First-principles data

crystal	theory	remark	harmonic Gibbs free energy of adsorption at 10 Pa and 200 °C [eV]	harmonic Gibbs free energy of adsorption at 10 Pa and 300 °C [eV]	harmonic Gibbs free energy of adsorption at 10 Pa and 400 °C [eV]
ZrI3 adsorbed on Al-terminated D023-ZrAl3(110)	rev-vdW-DF2	this method missed its lab check on binding energies	-2.03	-1.75	-1.48